Calculations on Sc2Rh3Au3 (P4mm) (spin-orbit: if heavy) with Eliashberg theory (on r2SCAN's linear response, with PBEsol's spin-orbit correction) yield a ξ_0 (clean limit, r2SCAN + any SOC correction) of 1426 nm and a λ_ep⟨(ħω)²⟩ of 116 meV².
With Eliashberg theory (on r2SCAN's linear response, with PBEsol's spin-orbit correction), we obtain for cubic Laves phase TaCr2 a ξ_0 (clean limit, r2SCAN + any SOC correction) of 30 nm, an electron–phonon coupling constant times mean square phonon energy (r2SCAN, including any spin–orbit correction) of 493 meV² and an ω_log (r2SCAN, with any SOC correction) of 21.3 meV.